Computed values

Task: estimate the r2SCAN+rVV10 with HSE06 band edges result for Pnma IrGe(011) on P21/c Ba3As14(011) (remark: this method failed a lab check: a barrier's change between two metals on one substrate).
Answer: n-type SBH 0.89 eV and p-type SBH 0.86 eV

Q: What does r2SCAN+rVV10 with HSE06 band edges give for rutile-type MgF2(100) covered by Al(111)?
A: The n-type SBH is 2.06 eV.

Task: estimate the r2SCAN+rVV10 with HSE06 band edges result for Cmcm YGe(010) on R3m CsGeI3(11-20) (remark: this method failed a lab check: a barrier's change between two metals on one substrate).
Answer: n-type SBH 0.72 eV and p-type SBH 0.35 eV

Q: What does r2SCAN+rVV10 with HSE06 band edges give for Im-3m W(110) on C2/m Y2Si2O7(010) (remark: this method failed a lab check: a barrier's change between two metals on one substrate)?
A: The n-type SBH is 2.14 eV and the p-type SBH is 4.48 eV.

Q: What does r2SCAN with HSE06 band edges give for TiPt3/ZnO(10-10) (remark: this method failed its lab check)?
A: The n-type SBH is -0.10 eV and the p-type SBH is 2.60 eV.

Q: What does r2SCAN with hybrid band edges give for amorphous Si0.8Hf0.2O1.45N0.36 on GaN (remark: a learned potential made the glass; this method failed a lab check: barrier for electrons)?
A: The CBM of Si0.8Hf0.2O1.45N0.36 relative to GaN is 3.427 eV.

Task: estimate the r2SCAN+rVV10 with HSE06 band edges result for rhombohedral perovskite-type LaAlO3(10−10) covered by NiAl(110).
Answer: n-type SBH 1.48 eV

Q: What does r2SCAN+rVV10 with HSE06 band edges give for CuZn(110) on ZnWO4(010) (wolframite structure)?
A: The n-type SBH is 0.77 eV.

Q: What does r2SCAN with hybrid band edges give for the GaN–amorphous Be0.5Lu0.5O1.07N0.12 interface (remark: a learned potential made the glass; this method failed a lab check: barrier for electrons)?
A: The CBM of Be0.5Lu0.5O1.07N0.12 relative to GaN is 1.82 eV.

Q: What does r2SCAN+rVV10 with HSE06 band edges give for olivine-type BeAl2O4(101) covered by Al(111)?
A: The n-type SBH is 3.55 eV.

Q: What does r2SCAN with HSE06 band edges give for Sr on GaP(001) (remark: this method failed a lab check: a barrier's change between two contacts on one III–V crystal; this method failed a lab check: a barrier's change between two nitrides or other such compounds on Si or Ge)?
A: The n-type SBH is 1.34 eV and the p-type SBH is 0.90 eV.

Task: estimate the r2SCAN with HSE06 band edges result for VIr/6H-SiC(000-1) (remark: this method failed its lab check).
Answer: n-type SBH 0.79 eV and p-type SBH 2.11 eV